Simulation summary

α-cristobalite SiO2(101) with a single-silanol density of 4.9 nm⁻², band of the antisymmetric Si-Cl stretch of Cl bonded to Si (2 modes per cell) at the reacting site after the step O-SiMe3* + SiCl4 → O-SiCl3* + SiMe3Cl (earlier: SiMe3(NMe2) binds at O-H and loses NMe2 as HNMe2), cell area 1.6 nm² by r2SCAN+rVV10 (remark: such values missed their lab check in r2SCAN+rVV10; the product may have lower forms) → intensity-weighted harmonic frequency ΣI_iω_i/ΣI_i 610 cm^-1, harmonic wavenumber with deuterium substituted for hydrogen 600 cm^-1